Simulation summary

## silicon(IV) oxide (SiO$_2$) [No. 92], α-cristobalite type, uniaxial-stress tension in the [110] direction, remaining stresses relaxed
r2SCAN results
remark: past the first instability in r2SCAN
strain energy at 7.5% tensile strain: 15.0 meV per atom
strain energy at 10% tensile strain: 27.2 meV per atom
strain energy at 12.5% tensile strain: 43.2 meV per atom
strain energy at 13.1% tensile strain: 47.9 meV per atom
strain energy at 13.8% tensile strain: 52.7 meV per atom
strain energy at 14.4% tensile strain: 57.9 meV per atom

## ordered Hf$_{0.5}$Zr$_{0.5}$O$_2$ [No. 7], N–Ta defect pair (N$_{O}$–Ta$_{Hf}$), polar orthorhombic phase, Hf and Zr in alternate (001) planes, charge -1, spin 1/2, on the O site with 2 Hf and 2 Zr at a mean 2.19 Å, about C1 symmetry, nucleus: Zr with 6 O at 2.07 to 2.28 Å and 1 N at 2.09 Å, 3.42 Å from the atom with the most spin
HSE06 results
remark: hardly checked against measurements for such a metal; the isotropic part is numerically unsure by about 3 MHz; the isotropic part lacks core polarization
A(⁹¹Zr) principal value (smallest in magnitude): -6.67 MHz
⁹¹Zr hyperfine interaction tensor eigenvalue of second-largest magnitude: -8.16 MHz
⁹¹Zr principal hyperfine coupling constant of largest magnitude: -8.81 MHz

## adatom of N on free-standing monolayer ZrNCl (β)
dielectric-dependent range-separated hybrid r2SCAN results
remark: the same atoms are lower as another defect; such values missed their lab check
donor level (+/0) above E$_v$: 0.77 eV
donor level (+/0) below E$_c$: 3.11 eV
defect level ε(+1/0) with respect to the vacuum level: -7.20 eV

## CF$_4$/In$_{0.5}$Ga$_{0.5}$As(110), clean surface, molecularly adsorbed at 0.69 per nm²
r2SCAN+rVV10 results
remark: the alloy is an ordered stand-in
shortest adsorbate-surface F(ads)···In(surf) contact (non-bonded): 2.90 Å
largest change in C-F bond length on adsorption: 0.017 Å

## fluorinated bixbyite In$_2$O$_3$(111) with 3.4 F/nm², ligand transfer F* + Ga(NMe2)3 → NMe2* + GaF(NMe2)2, which hands NMe2 to a top In atom (originally bonded to 3 O and 3 F), A = 1.78 nm² per surface cell
RPBE//r2SCAN+rVV10 results
remark: r2SCAN+rVV10 missed its lab check on barriers; a higher saddle may lie on the way
E$_{TS}$ − E$_{separated}$ reactants: 1.86 eV

## amorphous In-Ga-Zn oxide (In:Ga:Zn = 1:3:6), Ga atom (bonded to 4 O; 3.86 Å from the defect) at interstitial H (charge -1; as a hydroxyl; nearest metals Ga at 2.3 Å, Zn at 2.3 Å, Zn at 2.6 Å, Zn at 2.7 Å and Zn at 2.8 Å)
HSE06 on r2SCAN geometries results
remark: such values missed their lab check; a learned potential made the glass; metals trap two of the electrons, and in HSE06 such forms are almost never as stable as charge +1
⁷¹Ga C_Q: 23.1 MHz

## SiO$_2$ on strained Si$_{0.75}$Ge$_{0.25}$(001), lattice-matched in-plane to Si, Si dangling bond (backed by two Si and one Ge, a model of the Pb1 centre) near the interface, 1.0 Å into the Si0.75Ge0.25 from interface 1, total charge 0, reaction: Si• + NH3 → Si-NH2 + H
r2SCAN results
remark: one path at one site in one model; the bonds that change differ from those named; the released atom ends up bonded, not free; not checked against measurements
formation energy of the initial state from the neutral dangling bond and gas-phase NH$_3$: -0.02 eV
TS energy referenced to the separated reactants, neutral dangling bond and gas-phase NH$_3$: 1.66 eV

## Ge(100)-(2×1), with one OH and one H on each dimer, and every OH on the same side of the row, etch step (*Ge)2(*GeH)Ge(OH) + HCl(g) → (*Ge)(*GeH)GeCl(OH) + *GeH (HCl breaking the Ge-Ge back bond), at the Ge that starts bonded to O at 1.80, Ge at 2.44, Ge at 2.45 and Ge at 2.52 Å, whose 2.45 Å bond breaks, 1.28 nm² cell
r2SCAN+rVV10 results
remark: this method missed its lab check on barriers; a higher saddle may lie on the way; a lower path may exist; a proton is already shared or passed in the adsorbed state; the saddle covers only a later part of the step
energy barrier from the adsorbed reactants to the transition state: 2.18 eV